Calculated properties

Formula, Space group, Method, Result
C6H8Cl3NO, No. 14, r2SCAN+SOC, valence spin splitting 0.00 meV; valence spin splitting coefficient α 0.00 eV Å; conduction spin splitting 0.00 meV; conduction spin splitting coefficient α 0.00 eV Å
AuSeSn2, No. 166, r2SCAN+rVV10, nearest neighbours (Au–Sn) 2.83 Å; nearest neighbours (Sn–Se) 2.95 Å
BrPdSr2, No. 11, r2SCAN+rVV10, unscreened plasma energy of free electrons 2.41 eV; least unscreened plasma energy over polarisations 1.45 eV; lowest plasmon 8.33 eV; sunlight absorbed by an opaque piece 60 %; daylight through a 10 nm film 60 %; width of hyperbolic range 0.24 eV
InIrPtSc, No. 119, DFT-r2SCAN, resistivity times mean free path along worst axis 49.8 ×10⁻¹⁶ Ω m²